First-principles data

With HSE06 hybrid DFT, we obtain for a Hf-on-Y substitution adjacent to an Y-site vacancy in C-type Y2O3 (charge -1, spin 1/2, on the Y site with 6 O at a mean 2.28 Å and the Y site with 6 O at a mean 2.28 Å, about C1 symmetry, nucleus: Y with 6 O at 2.23 to 2.32 Å, 2.3 Å from the atom with the most spin) (remark: this charge is never the stable one; the isotropic part lacks core polarization) a ⁸⁹Y Fermi contact coupling a_iso of 6.50 MHz and an axial component b of the ⁸⁹Y hyperfine tensor (where A∥ = a + 2b) of -0.43 MHz.